Simulation summary

Compound & Space group & Functional & Result & measured \\
\hline
β-KrF₂ & - & r2SCAN & E_form -0.07 eV atom⁻¹ & KrF2 (solid): formation enthalpy = 20 kJ/mol (298 K) \\
pyrochroite Mn(OH)2 & P-3m1 & r2SCAN+U & shear modulus 30 GPa; elastic modulus (E) 75 GPa & - \\